Computed values

We ran HSE06 fit to orders, Monte Carlo on NiPd3O6 [Pbam] (transition: Néel) (remark: from a model that lacks a coupling along its rows) and found that its T_N (HSE06, fit to magnetic configurations) is 11 K.